In3Al2GaN6 (space group Cm)
functional: r²SCAN
remark: doubtful: it includes the strain energy of another functional's geometry
ΔE_mix vs. Cm InGaN2 and Cm InAlN2: -5.458 meV/atom